Calculated properties

OH-terminated α-cristobalite SiO2(101) bearing 4.9 single Si–OH groups per square nanometer, V atom (in Cl3V; bonded to 3 Cl, and to 2 O of the surface) of the adsorbed product of the step O-H* + VCl4 → O-VCl3* + HCl, coverage 0.61 per nm²
functional: PBEsol ΔSCF on r²SCAN+rVV10 geometries
remark: its lab check passed, but had no case like this; its calibration, in a metal, may not carry over; the product may have lower forms; less sure, as electrons probably drifted into a level that the hole pulls down; about the mean of a spin-split line; less sure for a transition metal in a compound
V 2p3/2 BE (vs. E_vac of the adsorbate-free surface, one-point calibration to experiment): 522.09 eV